| Formula | Symmetry | System | Functional | Remark | Result |
|---|---|---|---|---|---|
| a bilayer of GaSe-type In2SeTe (Se-In-In-Te from the bottom) on GaSe-type In2SeTe (Te-In-In-Se from the bottom) sliding from AbbA BccB to AbbA CaaC stacking | - | sites lettered from the bottom, anions in capitals | LDA | not checked against measurements; the LDA lacks long-range dispersion | binding energy between the layers 11.22 meV/Å^2 |
| β-Si3N4(0001) with 6.0 NH2 and 6.0 NH per nm² | - | band of the symmetric C-H stretch of CH2 bonded to C and Ru (2 modes per cell) at the reacting site after the step Ru(dmbd)(CO)3 → Ru(dmbd)(CO)2* + CO (dmbd = 2,3-dimethylbutadiene), 1.5 nm² cell | rev-vdW-DF2 | the product may have lower forms | mean length of the bonds involved in the stretch 1.095 Å |
| Ta2C | P-3m1 | Au_{i} migration | PBEsol on r²SCAN geometries | not checked against measurements | in-plane migration barrier, (001) plane 3.56 eV; upper bound on the migration barrier for three-dimensional diffusion 4.92 eV; solution energy at the highest saddle point, relative to bulk Au 10.11 eV |
| SiH3CH3* → CH3* + SiH3* on Ni/Si-terminated NiSi(111) with 2.6 Si/nm² preadsorbed | - | slab cell with a surface area of 1.16 nm² | optB88-vdW//rev-vdW-DF2 | not checked against measurements | reaction energy for separately adsorbed reactants and products -0.74 eV |
| amorphous indium zinc oxide with an atomic In:Zn ratio of 1:5 | - | O atom (of a hydroxyl; neighbours Zn at 1.97 Å (which has 5 O), Zn at 2.05 Å (5 O), Zn at 2.09 Å (5 O); H at 0.969 Å; 0.97 Å from the defect) at interstitial H (charge +1; as a hydroxyl; nearest metals Zn at 2.4 Å, Zn at 2.5 Å, Zn at 2.5 Å, Zn at 2.6 Å and Zn at 2.6 Å) | HSE06 ΔSCF on r²SCAN geometries | a learned potential made the glass; includes a lasting rearrangement of the glass; without the cell's charged background, about 0.2 eV higher per unit of positive charge | O 1s core-level binding energy shift relative to the O average in the defect-free film 1.27 eV |
| CoCl2* + H* → CoCl* + HCl* at the Si-terminated (111) facet of CoSi2 with 10.8 H per nm² already preadsorbed | - | slab cell with a surface area of 1.12 nm² | harmonic transition-state theory on rev-vdW-DF2 | this method missed its lab check on clean surfaces' barriers; the layer rearranges into a higher form than its reference, and a lower one may exist; the barrier may be too low, as DFT didn't follow the whole path | log10 k_fwd (s⁻¹ per site, unit coverages) at 200 °C -1.4; log10 k_fwd (s⁻¹ per site, unit coverages) at 300 °C 1.2; log10 k_fwd (s⁻¹ per site, unit coverages) at 400 °C 3.1; log10 of the reverse reaction rate per site in s⁻¹ at unit coverages and 300 °C 8.1 |
| CoAl | Pm-3m | sheared along [001] on the (110) plane with hydrostatic pressure held at 4 GPa, remaining stresses relaxed, stress and strain referenced to the hydrostatically compressed crystal | r2SCAN | run without spin, though a magnetic state lies lower at the highest stress | strain enthalpy ΔH at shear strain γ = 21% 222.8 meV atom⁻¹; strain enthalpy ΔH at shear strain γ = 24.5% 287.0 meV atom⁻¹; strain enthalpy ΔH at shear strain γ = 28% 353.4 meV atom⁻¹; strain enthalpy ΔH at shear strain γ = 31.5% 419.9 meV atom⁻¹; strain enthalpy ΔH at shear strain γ = 35% 485.4 meV atom⁻¹ |
| one adsorbed Al atom on the bare (100) surface of MgO | - | - | transition-state theory on PBEsol with r²SCAN+rVV10's prefactor | the same calculation in r2SCAN+rVV10 missed its lab check on barriers | per-path rate constant for hopping in the lowest-barrier direction at 25 °C 1.9e+06 s⁻¹; per-path rate constant for hopping in the lowest-barrier direction at 100 °C 3.6e+07 s⁻¹; per-path rate constant for hopping in the lowest-barrier direction at 250 °C 9.8e+08 s⁻¹; per-path rate constant for hopping in the lowest-barrier direction at 400 °C 6.2e+09 s⁻¹ |